DFT results

With r2SCAN, we obtain for YZr3Co8 (R3m) a G of 68.2 GPa, a Young's modulus of 178 GPa, a Poisson ratio (ν) of 0.30, a ρ_calc of 8.09 g/cm3, a B of 151 GPa and a universal anisotropy factor A_U of 0.30. Calculations on CaZrN2 (R-3m) with r2SCAN yield a G of 133 GPa, a Young's modulus of 319 GPa, a Poisson ratio (ν) of 0.20, a ρ_calc of 4.98 g/cm3, a B of 175 GPa and a universal anisotropy factor A_U of 0.07.